DFT results

According to r2SCAN, an extra Ti atom in amorphous In2O3 (charge +4, mean over cells' lowest sites) (remark: this method missed its lab check; a learned potential made the glass) has a separation of the titanium atom from its closest neighbor of 1.81 Å.